Computed values

crystal, case, method, remark, "lowest removal energy found among the sites, with any ligands supplied by the surface [eV]"
"germanium (110) surface, fully hydrogen-terminated with one H per top Ge atom, after adsorbing 1.5 H per nm²", "removal of one surface atom as GeH4(g), 1.36 nm² surface cell", HSE06//r2SCAN+rVV10, "not checked against measurements; a rebuilt layer, which a real surface needn't reach; an upper bound", 2.00
"diamond(100)-(2×1), with one H on each dimer atom, after replacing 11.9 H per nm² by F", "removal of one surface atom as CF(g), 1.01 nm² cell", r2SCAN+rVV10, not checked against measurements; an upper bound, 8.79